DFT results

r²SCAN+SOC gives LiBiTi2O6 (space group R3, #146) (ε_biax = -2% in the (0001) plane) an average volume per atom of 11.1 A^3/atom. PET-OMat-S (machine-learned potential) gives BiVS4 (space group P-6m2, #187) (remark: doubtful: it includes the strain energy of another functional's geometry) a ΔEf of -0.18 eV/atom. GGA-PBE gives MgMnF4 (space group Cmmm, #65) an average volume per atom of 12.6 A^3/atom. GGA-PBEsol gives VPtSi (space group F-43m) an elastic constant C12 of 168.2 GPa, an elastic constant C44 of 73.24 GPa, a largest single-site spin moment (m_max) of 1.005 μB, a Poisson's ratio νH in the Hill approximation of 0.375, a longitudinal wave velocity of the polycrystalline aggregate of 5.189 km/s and a polycrystalline transverse sound velocity of 2.320 km/s. GGA-PBE predicts that CuAu-I-type PtMn (remark: doubtful: the run may have ended in a false, metastable or unconverged electronic or spin state) has a DOS near EF (about ±0.4 eV) of 0.572 states/eV per atom and a largest single-site spin moment (m_max) of 3.510 μB. In the lab, it shows an ordered moment of 4.3 μB (for Mn, atomically ordered). PBE+D3(BJ) predicts that Mo2SSe3 (space group P3m1, #156) has an average volume per atom of 19.0 A^3/atom. PBEsol+D3 gives CdZnF4 (space group Cmmm, #65) (under 12 GPa) an average volume per atom of 12.1 A^3/atom. LDA gives 1T'-TaTe2 (ε_[100] = -1%, uniaxial) a DOS near EF (about ±0.2 eV) of 0.360 states/eV per atom.